First-principles data

Task: estimate the DFT (PBEsol) result for O6SiSrTe (space group P-6c2, #188) (in the BaSiTeO6 lattice) (remark: without LO-TO splitting).
Answer: maximum zone-center phonon frequency (no LO-TO splitting) 768 cm^-1

Task: estimate the DFT (PBEsol) result for Na2O4RbSb (space group I-42m, #121) ((001) biaxial strain, ε = +1%) (remark: without LO-TO splitting).
Answer: maximum zone-center phonon frequency (no LO-TO splitting) 703 cm^-1